AlN, As-on-N substitution, q = +3, S = 1/2, approximately C1 symmetry; PBEsol on HSE06 geometries; sum of Al atomic spin populations: 0.16 electrons; sum of As atomic spin populations: 0.44 electrons; sum of N atomic spin populations: 0.40 electrons
α-Al2O3 (space group R-3c), interstitial Fe, charge +1, spin 3/2, about Ci symmetry; r2SCAN on HSE06 geometries; sum of Al atomic spin populations: -0.03 electrons; sum of Fe atomic spin populations: 2.75 electrons; sum of O atomic spin populations: 0.28 electrons